First-principles data

We ran DFT (PBEsol) on zinc tungsten oxide in #13 (remark: the highest of several in any direction) and found that its longitudinal optical phonon frequency at the Γ point is 874 cm-1.